DFT results

Al at the Σ13 (320)[001] symmetric tilt grain boundary in fcc Cu, substituting for Cu 1.3 Å from the boundary plane, one solute atom per 0.69 nm² by r2SCAN meta-GGA (remark: this method missed its lab check) => ΔE_seg (bulk Cu substitutional reference, negative = exothermic segregation) -0.05 eV